Calculated properties

Q: What does r2SCAN+rVV10 give for TlAuCl4 (thallium gold chloride) in No. 15?
A: The K0 is 19 GPa.